Compound  Symmetry  Functional  Result
hexagonal NaLi₂Si  P6₃/mmc  r²SCAN  formation energy 0.01 eV/atom
LaPtGe  Pnma  r²SCAN  net magnetic moment 0.00 μB/atom
trigonal KNi₂Te₃  P-3m1  GGA-PBE  density 5.08 g/cm³; energy above competing phases 29 meV/atom; cohesive energy 3.32 eV/atom
cubic Ba₂CeTiO₆  Fm-3m  r²SCAN  formation energy -3.41 eV/atom